{"compound": "Pt2Ni2SiGe3", "space_group": "Pm, #6", "method": "PBEsol", "cell volume per atom [Å3/atom]": 14.4}